DFT results

- otherwise clean Si(001)-2×1, with its top layer of Ge, reaction PH* → P* + H* (decomposition of an adsorbed fragment; the group's H moves to a surface Ge atom that is bonded to its site) bridging neighbouring atoms of two dimers in one row (Ge and Ge), 2.36 nm² cell: rev-vdW-DF2//r2SCAN+rVV10 (remark: not checked against measurements; the surface rearranged as it relaxed) E_rxn to the product, at the best site located -0.67 eV
- dried amorphous SiO₂ surface with strained, exposed Si and a free OH density of 1.4 nm⁻², C atom (in C4H12NSi; bonded to 3 H and C; one of 2 alike) of reacted SiH2(NEt2)2 (split into C4H12NSi (on O) and C4H10N (on Si)), θ = 0.69 nm⁻²: r2SCAN on r2SCAN+rVV10 geometries (remark: one small patch, and a learned potential made the glass; the surface is metastable, as it has a lower form; other products may be lower) net Bader charge of the carbon atom in the ground state 0.00 e, Bader charge of C with the core hole (hole charge included) -1.12 e, screening electrons gained by the adsorbate with the core hole (Bader count, which overstates charge transfer) 0.07, max–min spread in initial-state C 1s chemical shifts among like atoms 0.07 eV
- a-InGaZnO₄ (cooling rate 270 K/ps), O atom (bonded to 1 In, 1 Ga and 1 Zn; 3.34 Å from the defect) at an O vacancy (charge 0; the missing O was bonded to 1 In, 1 Ga and 2 Zn; nearest metals Ga at 1.5 Å, In at 1.9 Å, Zn at 2.2 Å, Zn at 2.5 Å and In at 3.5 Å): r2SCAN (remark: such values missed their lab check; a learned potential made the glass) ¹⁷O C_Q 5.63 MHz, asymmetry parameter of the nuclear quadrupole interaction 0.03
- CH3NCH adsorbed on Ru(0001): r2SCAN+rVV10//rev-vdW-DF2 (remark: the same calculation in rev-vdW-DF2 missed its lab check) formation energy w.r.t. CH₄(g) + NH₃(g) + H₂(g) 1.43 eV
- reaction Si(CH3)2(N(CH3)2)* → N(CH3)2* + Si(CH3)2* on Mo(110): RPBE//rev-vdW-DF2 (remark: not checked against measurements) reaction energy with each species adsorbed separately -0.13 eV
- CF₃COOH on clean Cu₂O(111), adsorbed as the whole molecule, 0.81 per square nanometre: RPBE-D3//r2SCAN+rVV10 (remark: not checked against measurements; at best metastable, as a reacted form is lower in r2SCAN+rVV10) E_slab+ads − E_slab − E_ads,free -0.56 eV
- amorphous In-Ga-Zn oxide (In:Ga:Zn = 2:1:1), O atom (bonded to 1 In and 2 Ga; 3.89 Å from the defect) at an O vacancy holding one H (charge +1; as H on metal; the missing O was bonded to 1 In, 1 Ga and 1 Zn; nearest metals Ga at 1.8 Å, In at 2.3 Å, Zn at 2.6 Å, Ga at 3.3 Å and Zn at 3.5 Å): LAK on r2SCAN geometries (remark: such values missed their lab check; a learned potential made the glass) ¹⁷O C_Q 4.69 MHz
- gas-phase dissociative ionization e⁻ + W(tBu)F5 → W(tBu)F4⁺ + F + 2 e⁻: PBE0-D3(BJ)//ωB97X-D3(BJ) (remark: not checked against measurements) E_th (thermochemical, 0 K) 11.92 eV